First-principles data

Within r²SCAN+SOC, holes in CuHg2GaTe4 in I-42m (remark: The undoped crystal's own electrons and holes change the coefficient by 10 μV/K or more up to 10¹⁹ per cm³ at 300 K, up to 10¹⁹ at 600 K and up to 10²⁰ at 900 K, and the second set's often at heavier doping and lower temperature too. Those values, of which some even have their sign reversed, hang on the gap, and on giving electrons and holes the same relaxation time. r2SCAN usually makes a gap too narrow) is found to have a Seebeck coefficient at 300 K (doping 1e+18 per cm³) of 9 μV/K, a Seebeck coefficient at 300 K (doping 1e+19 per cm³) of 193 μV/K, a Seebeck coefficient at 300 K (doping 1e+20 per cm³) of 95 μV/K and a Seebeck coefficient at 300 K (doping 1e+21 per cm³) of 29 μV/K.
Within r²SCAN, Ga2S3 in Cm is found to have a mean static permittivity of 8.1, a mean polar phonon of 33 meV and a mean phonon of 29 meV. As measured, Ga2S3 (γ, F-43m) has a static permittivity of 7.5 (298 K, infrared reflectivity).
Al10Ba3GeO20 in C2/m was studied in r²SCAN, where its percent change of axes for 1 percent of volume (a) equals 0.40, its percent change of axes for 1 percent of volume (b) equals 0.30 and its percent change of axes for 1 percent of volume (c) equals 0.31.
Within PBEsol+U, RuSrO3 in P6_3mc (remark: has imaginary modes; without LO-TO splitting) is found to have a top optical phonon of 684 cm⁻¹.
Within r²SCAN+rVV10, CuPS4 in C2/c (300 K) is found to have a frequency below which heat is carried in 100 nm grains (50%) of 89 cm-1 and a frequency below which heat is carried in 100 nm grains (90%) of 221 cm-1.
TaCu3TeS3 in R3m was studied in r²SCAN, where its strongest Raman line equals 417 cm-1, its strongest Raman line percent of area equals 20, its strongest Raman line efficiency equals 1000 ×10⁻⁹ per cm per sr, its total Raman efficiency equals 5000 ×10⁻⁹ per cm per sr and its mean electronic permittivity equals 6.53.
Mobile holes (h⁺) in SnCd2SiP4 in I-4 was studied in r²SCAN+SOC, where its Seebeck coefficient at 600 K (doping 1e+18 per cm³) equals 677 μV/K, its Seebeck coefficient at 600 K (doping 1e+19 per cm³) equals 479 μV/K, its Seebeck coefficient at 600 K (doping 1e+20 per cm³) equals 287 μV/K and its Seebeck coefficient at 600 K (doping 1e+21 per cm³) equals 124 μV/K.
Within r²SCAN, CeSi3N5 in P2_12_12_1 (300 K) is found to have a lattice thermal conductivity of 7.4 W/(m K), an isotopically pure lattice thermal conductivity of 7.4 W/(m K), a lattice thermal conductivity in 100 nm grains of 4.1 W/(m K), a lattice thermal diffusivity of 3.5 mm²/s, an isochoric heat capacity of 2.13 MJ/(m³ K) and a heat capacity weighted anharmonic linewidth percent of frequency of 0.90.
As2Se2S in R-3m was studied in r²SCAN+rVV10 and r²SCAN, where its electron Frohlich coupling equals 0.387, its electron polaron binding equals 9.2 meV, its electron polaron mass equals 0.16 m_e and its mean longitudinal polar phonon equals 24 meV.
The Ir 4f core level of B2 IrAl in Pm-3m (reference: iridium, in space group 225) was studied in r²SCAN, where its binding energy from the Fermi level equals 60.97 eV, its binding energy shift equals 0.17 eV, its initial state part of the shift equals -0.06 eV and its screening part of the shift equals 0.23 eV.
SnBeAg2Te4 in I-42m was studied in r²SCAN+SOC (remark: The undoped crystal's own electrons and holes change the coefficient by 10 μV/K or more up to 10²⁰ per cm³ at 300 K, up to 10²⁰ at 600 K and up to 10²¹ at 900 K, and the second set's often at heavier doping and lower temperature too. Those values, of which some even have their sign reversed, hang on the overlap, and on giving electrons and holes the same relaxation time. r2SCAN can close a real gap), where its undoped conductivity over relaxation time (a, 300 K) equals 10 ×10¹⁸ per Ω m s, its undoped conductivity over relaxation time (a, 600 K) equals 15 ×10¹⁸ per Ω m s, its undoped conductivity over relaxation time (a, 900 K) equals 21 ×10¹⁸ per Ω m s, its undoped conductivity over relaxation time (c, 300 K) equals 5.1 ×10¹⁸ per Ω m s, its undoped conductivity over relaxation time (c, 600 K) equals 6.1 ×10¹⁸ per Ω m s and its undoped conductivity over relaxation time (c, 900 K) equals 7.5 ×10¹⁸ per Ω m s.
ZnBaOTe in P6_3mc was studied in r²SCAN+rVV10 and r²SCAN, where its largest shear thickness coupling k2 equals 1.8 %, its largest clamped film e31f equals 0.19 C/m² and its largest harvesting figure equals 0.37 GPa.
Mobile holes (h⁺) in Ga2CuAsS2 in I-4m2 was studied in HSE06+SOC, where its Seebeck coefficient at 600 K (doping 1e+18 per cm³) equals 631 μV/K, its Seebeck coefficient at 600 K (doping 1e+19 per cm³) equals 434 μV/K, its Seebeck coefficient at 600 K (doping 1e+20 per cm³) equals 249 μV/K and its Seebeck coefficient at 600 K (doping 1e+21 per cm³) equals 100 μV/K.
Within r²SCAN, half-Heusler BiPdSc (remark: without LO-TO splitting) is found to have a top optical phonon of 193 cm⁻¹.
SrMnPF in P4/nmm was studied in r²SCAN (remark: without LO-TO splitting), where its top optical phonon equals 340 cm⁻¹.
Within r²SCAN, NbP in I4_1md is found to have a mean linear thermal expansion (100 K) of 2.1 ppm/K, a mean linear thermal expansion (200 K) of 4.6 ppm/K, a mean linear thermal expansion (300 K) of 5.5 ppm/K, a mean linear thermal expansion (400 K) of 5.9 ppm/K, a mean linear thermal expansion (500 K) of 6.1 ppm/K and a mean linear thermal expansion (700 K) of 6.3 ppm/K.